We ran r2SCAN meta-GGA on Pb4Zr3TiO12 (PZT 75/25) (space group I4mm) and found that its density is 7.85 g/cm3, its energy above the lowest-energy combination of other phases is 40 meV per atom and its cohesive energy Ec is 6.01 eV atom⁻¹. Experiment gives Sr2Bi (I4/mmm) a density of 5.75 g/cm³ (La2Sb type, X-ray diffraction). We ran r2SCAN meta-GGA on Sr2Bi (space group I4/mmm) and found that its density is 5.38 g/cm3, its energy above the lowest-energy combination of other phases is 24 meV per atom, its cohesive energy Ec is 2.90 eV atom⁻¹ and its Fermi-level density of states is 0.30 per eV per atom. We ran r²SCAN+rVV10 on Sc9Sb5O5 (space group P4/n) and found that its density is 5.12 g/cm3, its energy above the lowest-energy combination of other phases is 15 meV per atom, its cohesive energy Ec is 5.80 eV atom⁻¹ and its Fermi-level density of states is 0.25 per eV per atom. We ran r²SCANh on Ba24CrHf5O36 (space group P-1) and found that its density is 6.72 g/cm3 and its energy above the lowest-energy combination of other phases is 67 meV per atom.